First-principles data

| crystal | symmetry | method | mean atomic volume [A^3/atom] |
|---|---|---|---|
| YZrPSe | R3m, rhombohedral | r2SCAN | 21.5 |
| ScHfRu2 | P4/mmm, tetragonal | r2SCAN | 16.6 |
| NiIr3O6 | P2/m | r2SCAN+U | 11.0 |
| C4H14N16O2 | P-1, triclinic | r2SCAN+rVV10 | 8.6 |
| Ti3Au2In3 | P-62m, hexagonal | r2SCAN | 19.0 |
| La2Pd3AgSb4 | P-4m2, tetragonal | r2SCAN | 23.4 |
| Rb2LiInH6 | Fm-3m, cubic | r2SCAN | 14.4 |
| CsLi2OsBr8 | P-1, triclinic | r2SCAN+rVV10 | 29.4 |
| Sc5Ni2Al4 | Pbam, orthorhombic | r2SCAN | 17.8 |
| BiPd2O4 | P-1, triclinic | r2SCAN | 12.9 |
| Ti5VGa6 | Immm | r2SCAN | 15.2 |
| CaMg15In4 | P4/mmm, tetragonal | r2SCAN | 23.1 |
| V2WZn | P4/mmm, tetragonal | r2SCAN | 14.2 |
| Mg2Ag5In | Pbam, orthorhombic | r2SCAN | 18.2 |
| Y6CoAl2 | Imm2 | r2SCAN | 26.4 |
| V2RhIr3 | Cmmm, orthorhombic | r2SCAN | 13.7 |
| BaMoF7 | P21/c, monoclinic | r2SCAN+U | 15.3 |
| LiGaHfCl6 | P-31c, trigonal | r2SCAN+rVV10 | 25.4 |
| Pr2Co3Ge5 | Ibam | r2SCAN | 17.1 |
| Ti2VRu | P4/mmm, tetragonal | r2SCAN | 15.2 |
| Ca3Au3Zn2 | Cmcm, orthorhombic | r2SCAN | 22.4 |
| Na2SrThCl8 | P2/m, monoclinic | r2SCAN+rVV10 | 29.3 |
| CaY4Rh5 | P4/mmm, tetragonal | r2SCAN | 19.9 |
| CaNi2O4 | C2/c, monoclinic | r2SCAN+U | 11.1 |
| Ba2GdUO6 | Fm-3m, cubic | r2SCAN+U | 17.1 |
| U3O7F | Amm2 | r2SCAN+U | 15.6 |
| C13H20Cl2N2Ru | Cc | r2SCAN+rVV10 | 9.4 |
| La5NiZn2 | Pbam | r2SCAN | 28.9 |
| C21H28Cl6O3 | P1 | r2SCAN+rVV10 | 9.8 |
| Sc6Co2As | Immm | r2SCAN | 19.3 |
| Sr3Pt2Ge2 | Immm, orthorhombic | r2SCAN | 26.5 |
| Rb2Hg3Te2 | C2/m, monoclinic | r2SCAN+rVV10 | 33.4 |